Q: What does DFT-r2SCAN give for TiV₂NbO₈ (titanium vanadium niobium oxide) (P2/m) (pressurized to 7.5 GPa)?
A: The density of states within about 0.4 eV of the Fermi energy is 0.410 states/eV per atom, the spin polarization near EF is 94.52 % and the largest single-site spin moment (m_max) is 1.421 Bohr magnetons.

Task: estimate the DFT-r2SCAN result for Pd₂AuMg intermetallic (P4₂/mmc).
Answer: density of states within about 0.4 eV of the Fermi energy 0.274 states/eV per atom

Task: estimate the DFT (LDA) result for TaNb intermetallic (P4/nmm).
Answer: density of states within about 0.4 eV of the Fermi energy 1.395 states/eV per atom

Task: estimate the DFT-r2SCAN result for V₃Se₄ (vanadium selenide) (P1̄) (+1.5% [001] uniaxial strain, lateral dimensions fixed).
Answer: density of states within about 0.4 eV of the Fermi energy 0.447 states/eV per atom, spin polarization near EF 64.91 % and largest single-site spin moment (m_max) 2.376 Bohr magnetons

Task: estimate the optPBE-vdW result for PdRuF6 (R-3) (remark: doubtful: a missing or small moment may come from starting with too little spin, or none).
Answer: density of states within about 0.4 eV of the Fermi energy 0.787 states/eV per atom, spin polarization near EF -11.37 % and largest single-site spin moment (m_max) 0.940 Bohr magnetons

Q: What does DFT-PBEsol give for Cu₂ZnSnS₄ (CZTS) (Ama2) ([100] axis strained uniaxially by +0.8%)?
A: The density of states within about 0.4 eV of the Fermi energy is 0.302 states/eV per atom, the energy relative to the unstrained structure is 0.245 meV/atom and the σ_uniaxial (tensile > 0) is 0.493 GPa.

Task: estimate the DFT-HSE06 result for Ca₃Fe₂O₄Cl₂ (I4/mmm).
Answer: density of states within about 0.4 eV of the Fermi energy 0.068 states/eV per atom, spin polarization near EF -98.88 % and largest single-site spin moment (m_max) 3.663 Bohr magnetons

Q: What does LDA (VWN) give for In₅Zn intermetallic (Pmma)?
A: The density of states within about 0.4 eV of the Fermi energy is 0.424 states/eV per atom.